First-principles data

[LDA on rescaled PBEsol geometries] W in #229, step along [010] on the (100) surface, unreconstructed, one layer high, from the vicinal (501) surface with terraces 7.9 Å wide (remark: such dipoles came out smaller than the few measured ones): dipole moment per step-edge period μ_step (positive for a work function decrease) = 0.061 D
[LDA on rescaled PBEsol geometries] Pt in Fm-3m, step along [010] on the (100) surface, unreconstructed, one layer high, from the vicinal (401) surface with terraces 7.8 Å wide (remark: such dipoles came out smaller than the few measured ones): dipole moment per step-edge period μ_step (positive for a work function decrease) = 0.136 D
[RPBE on rescaled PBEsol geometries] Ni in Fm-3m, open step along [11-2] on the (111) surface, unreconstructed, one layer high, from the vicinal (465) surface with terraces 12.2 Å wide (remark: such dipoles came out smaller than the few measured ones): dipole moment per step-edge period μ_step (positive for a work function decrease) = 0.293 D
[DFT (PBEsol)] Ir in #225, step along [001] on the (110) surface, unreconstructed, one layer high, from the vicinal (210) surface with terraces 4.1 Å wide (remark: rough, as it depends on the slab's thickness; such dipoles came out smaller than the few measured ones): dipole moment per step-edge period μ_step (positive for a work function decrease) = -0.023 D